First-principles data

amorphous oxide of In and Zn in the atomic ratio 2:1, In atom (with a share of the trapped electrons; neighbours O at 2.10, 2.15, 2.21 and 2.58 Å; H at 2.30 Å; nearest metal In at 2.87 Å; 1.75 Å from the defect) at an O vacancy holding one H (charge -1; as H on metal; the missing O was bonded to 3 In; nearest metals In at 1.8 Å, In at 2.1 Å, In at 2.7 Å, In at 3.5 Å and In at 3.6 Å); HSE06 on r2SCAN geometries (remark: such values missed their lab check, which had only other elements; a learned potential made the glass; it may ionize in a larger cell; metals trap two of the electrons, and in HSE06 such forms are almost never as stable as charge +1); ¹¹⁵In quadrupolar coupling constant C_Q: -236 MHz; EFG asymmetry parameter η: 0.52
amorphous oxide of In and Ga in the atomic ratio 3:1, In atom (neighbours O at 2.11, 2.13, 2.20, 2.30 and 2.38 Å; H at 1.81 Å; nearest metal In at 3.22 Å; 1.81 Å from the defect) at an O vacancy holding two H (charge 0; as two H on metals; the missing O was bonded to 4 In; nearest metals In at 2.2 Å, In at 2.2 Å, In at 2.2 Å, In at 2.4 Å and In at 3.7 Å); r²SCAN (remark: such values missed their lab check, which had only other elements; a learned potential made the glass); ¹¹⁵In quadrupolar coupling constant C_Q: -241 MHz; EFG asymmetry parameter η: 0.16
a-In–Ga–Zn–O with cation ratio In:Ga:Zn = 3:2:1, In atom (bonded to 4 O; 3.36 Å from the defect) at an O vacancy (charge 0; the missing O was bonded to 2 In, 1 Ga and 1 Zn; nearest metals In at 1.7 Å, Ga at 1.8 Å, Zn at 2.2 Å, In at 2.4 Å and In at 3.4 Å); r²SCAN (remark: such values missed their lab check, which had only other elements; a learned potential made the glass; the sign means little, as η is near 1); ¹¹⁵In quadrupolar coupling constant C_Q: -238 MHz; EFG asymmetry parameter η: 0.94